Sr7Mn4FeSb4O24 [P1]
functional: hybrid DFT (HSE06)
remark: the magnetic order is undecided
net spin moment: 0.30 Bohr magnetons per atom